First-principles data

B_Se in free-standing monolayer 2H-MoSe2 / rev-vdW-DF2 (remark: such values missed their lab check) / transition level above valence band (+1/0): -0.19 eV / transition level below conduction band (+1/0): 1.68 eV / transition level relative to the vacuum level (+1/0): -5.72 eV / transition level above valence band (0/-1): 0.57 eV / transition level below conduction band (0/-1): 0.92 eV / transition level relative to the vacuum level (0/-1): -4.96 eV
alpha-Al2O3 (R-3c), point defect Rh_Al, net spin 1 μB at charge -1 and 2 μB at charge -2 / HSE / transition level above valence band (-1/-2): 6.17 eV / transition level below conduction band (-1/-2): 1.94 eV
zinc-blende AlAs (F-43m), interstitial Fe / HSE (remark: a lower state may be missing; less sure for a partly filled d or f shell; this method missed its lab check) / transition level above valence band (+2/+1): 0.37 eV / transition level below conduction band (+2/+1): 1.72 eV / transition level above valence band (+1/0): 1.76 eV / transition level below conduction band (+1/0): 0.33 eV
3R-MoS2 (R3m), point defect Ni_i / G₀W₀@r²SCAN + r²SCAN+rVV10 relaxation energies (remark: a lower state may be missing; less sure for a partly filled d or f shell; not converged with the cell's size; not checked against measurements) / transition level above valence band (+1/0): 0.12 eV
interstitial Cu in amorphous TeO2, mean over cells' lowest sites / r²SCAN+rVV10 on r²SCAN geometries (remark: not checked against measurements; a learned potential made the glass) / transition level above valence band (+2/+1): 1.27 eV / transition level above valence band (+1/-1): 1.82 eV
InGaZnO4 (P2/m), Hf_In-V_Ga complex, with its cations ordered, in its lowest form at each charge / HSE (remark: not checked against measurements) / transition level above valence band (-1/-2): 1.44 eV / pressure coefficient of the transition level's height above the valence band (-1/-2): -4 meV/GPa / pressure coefficient of the transition level's depth below the conduction band (-1/-2): 27 meV/GPa
a vacancy of Ge in free-standing monolayer GeSe (puckered) / dielectric-dependent range-separated hybrid r²SCAN (remark: one charge is never the lowest in HSE06 (negative U); an unsure charge correction; a charge is only barely stable; such values missed their lab check) / transition level above valence band (+2/+1): 0.21 eV / transition level below conduction band (+2/+1): 2.45 eV / transition level relative to the vacuum level (+2/+1): -5.31 eV / transition level above valence band (-1/-2): 1.50 eV / transition level below conduction band (-1/-2): 1.16 eV / transition level relative to the vacuum level (-1/-2): -4.02 eV
β-Si3N4, P_Si-H_i complex, net spin 0 μB at charge +2 and 1 μB at charge +1, in a metastable form at charge +1 / DD-r²SCAN (remark: one charge is never the lowest (negative U); the pair isn't bound at some charges) / transition level above valence band (+2/+1): 4.72 eV / transition level below conduction band (+2/+1): 2.23 eV
3C-SiC (F-43m), point defect Bi_C / G₀W₀@r²SCAN + r²SCAN relaxation energies (remark: spin-orbit coupling matters here, and is left out; not converged with the cell's size; not checked against measurements) / transition level above valence band (+2/+1): 0.11 eV
cubic Sc2O3 (Ia-3), interstitial B / r²SCAN with HSE06 band edges (remark: a lower state may be missing; the host's gap may be too narrow) / transition level above valence band (+3/+1): 4.04 eV / transition level below conduction band (+3/+1): 1.65 eV
interstitial Mo atom in organosilicate glass (SiCOH) with 25% CH2 bridges, mean over cells' lowest sites / r²SCAN+rVV10 on r²SCAN geometries (remark: not checked against measurements; the glass is a bond-switching model) / transition level above valence band (+2/+1): 1.15 eV / transition level above valence band (+1/0): 2.82 eV
quartz (SiO2) (P3221), point defect Zn_Si, net spin 0 μB at charge 0 and 1 μB at charge -1 / HSE / transition level above valence band (0/-1): 2.28 eV / transition level below conduction band (0/-1): 5.55 eV
diamond-cubic Ge (Fd-3m), N_Ge-H_i complex, in its lowest form at each charge / r²SCAN (remark: one charge would lose its carrier to a band) / transition level above valence band (0/-1): 0.44 eV / pressure coefficient of the transition level's height above the valence band (0/-1): 33 meV/GPa / pressure coefficient of the transition level's depth below the conduction band (0/-1): 14 meV/GPa
Si2CN4 (Aea2), point defect B_N, on the 8b site with 1 C neighbours at a mean 1.21 Å / DD-RSH-CAM (remark: the carriers may be the host's own; a charge may not be stable) / transition level above valence band (-1/-2): 5.83 eV / transition level below conduction band (-1/-2): 1.63 eV
an extra Sc atom in hydrogenated amorphous silicon carbonitride (SiCN:H) with 39% H, mean over cells' lowest sites / r²SCAN+rVV10 on r²SCAN geometries (remark: not checked against measurements; the glass is a bond-switching model) / transition level above valence band (+3/+1): 0.07 eV / transition level above valence band (+1/0): 2.62 eV
rutile TiO2 (P42/mnm), interstitial Mo / HSE (remark: a lower state may be missing; the guest may have taken a host atom's site; less sure for a partly filled d or f shell; an unsure finite-size correction; the host's gap is unsure; this method missed its lab check) / transition level above valence band (+6/+5): 2.35 eV / transition level below conduction band (+6/+5): 1.05 eV
extra rhodium atom in amorphous hydrogenated silicon carbide (a-SiC:H) with H content of 42%, mean over cells' lowest sites / r²SCAN (remark: not checked against measurements; the glass is a bond-switching model; charge or spin leaves the guest in some cells; a charge between them is left out, as it didn't stay on the guest; inside a band) / transition level above valence band (+3/+1): -0.59 eV
cubic diamond (C), Al_C-H_i complex, in its lowest form at each charge / DD-r²SCAN (remark: the pair may not be bound) / transition level above valence band (-1/-2): 5.13 eV / pressure coefficient of the transition level's height above the valence band (-1/-2): 4 meV/GPa / pressure coefficient of the transition level's depth below the conduction band (-1/-2): 1 meV/GPa
F_S in free-standing monolayer 1T-SnS2 / dielectric-dependent range-separated hybrid r²SCAN (remark: such values missed their lab check) / transition level above valence band (0/-1): 2.97 eV / transition level below conduction band (0/-1): 0.61 eV / transition level relative to the vacuum level (0/-1): -5.05 eV
zincblende ZnS, point defect As_S / DD-RSH-CAM (remark: this method missed its lab check) / transition level above valence band (+2/+1): 0.52 eV / transition level below conduction band (+2/+1): 3.57 eV / transition level above valence band (+1/0): 0.89 eV / transition level below conduction band (+1/0): 3.21 eV / transition level above valence band (0/-1): 1.54 eV / transition level below conduction band (0/-1): 2.55 eV
monoclinic HfO2 (P21/c), interstitial H next to interstitial N, net spin 1 μB at charge +1 and 0 μB at charge 0, in a metastable form at charge +1 / r²SCAN (remark: one charge is never the lowest (negative U); this method missed its lab check) / transition level above valence band (+1/0): 0.69 eV / transition level below conduction band (+1/0): 3.90 eV
wurtzite AlN, point defect As_N, in its lowest form at each charge / DD-r²SCAN (remark: not checked against measurements) / transition level above valence band (+1/0): 1.74 eV / pressure coefficient of the transition level's height above the valence band (+1/0): 8 meV/GPa / pressure coefficient of the transition level's depth below the conduction band (+1/0): 36 meV/GPa
rutile SnO2 (P42/mnm), point defect Co_Sn / DD-RSH-CAM (remark: less sure for a partly filled d or f shell; the carriers may be the host's own; a charge may not be stable; the host's gap may be too wide; this method missed its lab check) / transition level above valence band (+3/+1): 1.03 eV / transition level below conduction band (+3/+1): 3.11 eV
HfZrO4 (P21), interstitial B, an ordered alloy / r²SCAN with HSE06 band edges (remark: a lower state may be missing; the host's gap may be too narrow) / transition level above valence band (+3/+1): 4.06 eV / transition level below conduction band (+3/+1): 1.65 eV / transition level above valence band (+1/-1): 4.10 eV / transition level below conduction band (+1/-1): 1.61 eV
wurtzite InN, point defect Sn_In / r²SCAN with HSE06 band edges + a hydrogenic model with r²SCAN's band mass (remark: an unsure finite-size correction; this method missed its lab check) / transition level above valence band (+1/0): 0.67 eV / transition level below conduction band (+1/0): 0.01 eV
monoclinic ZrO2 (P21/c), point defect Co_Zr / r²SCAN with HSE06 band edges (remark: less sure for a partly filled d or f shell; the host's gap may be too narrow; this method missed its lab check) / transition level above valence band (0/-1): 1.42 eV / transition level below conduction band (0/-1): 3.79 eV / transition level above valence band (-1/-2): 2.41 eV / transition level below conduction band (-1/-2): 2.80 eV
beta-Ga2O3 (C2/m), interstitial C, net spin 0 μB at charge 0 and 1 μB at charge -1, in a metastable form at charge 0 / DD-r²SCAN / transition level above valence band (0/-1): 4.37 eV / transition level below conduction band (0/-1): 1.17 eV
B4C (Cm), point defect N_i / DD-RSH-CAM (remark: a lower state may be missing; this method missed its lab check) / transition level above valence band (0/-1): 1.30 eV / transition level below conduction band (0/-1): 2.72 eV
normal spinel MgAl2O4, point defect As_O / DD-RSH-CAM (remark: the host's gap may be too wide; this method missed its lab check) / transition level above valence band (+3/+1): 4.04 eV / transition level below conduction band (+3/+1): 5.20 eV / transition level above valence band (+1/0): 4.97 eV / transition level below conduction band (+1/0): 4.26 eV / transition level above valence band (0/-1): 5.61 eV / transition level below conduction band (0/-1): 3.63 eV
vanadium on Hf's site in free-standing monolayer 1T-HfSe2 / HSE (remark: a shallow level, mostly set by the cell's size; depends on the cell's size; such values missed their lab check) / transition level above valence band (0/-1): 0.21 eV / transition level below conduction band (0/-1): 1.15 eV / transition level relative to the vacuum level (0/-1): -5.93 eV
zincblende GaAs (F-43m), point defect Co_Ga / HSE (remark: spin-orbit coupling matters here, and is left out; may be too deep; less sure for a partly filled d or f shell; this method missed its lab check) / transition level above valence band (0/-1): 0.14 eV / transition level below conduction band (0/-1): 1.21 eV; vs experiment: GaAs (F-43m): defect level above the valence band 0.16 eV (for Co, acceptor), defect level above the valence band 0.16 eV (for Co, 300 K, deep acceptor)
trigonal Te (P3121), point defect Al_i / HSE (remark: an unsure finite-size correction; a lower state may be missing; spin-orbit coupling matters here, and is left out; this method missed its lab check) / transition level above valence band (+1/0): 0.45 eV / transition level below conduction band (+1/0): 0.27 eV